Simulation summary

## β-Si3N4(0001) surface terminated with 6.0 NH2 and 6.0 NH per nm², band of the antisymmetric C-H stretch of CH3 bonded to Si (4 modes per cell) at the reacting site after the step N-H* + SiMe3(NMe2) → N-SiMe2(NMe2)* + CH4, cell covering 1.5 square nanometres
PBEsol results
remark: the product may have lower forms
⟨d⟩ of the stretching bonds: 1.104 Å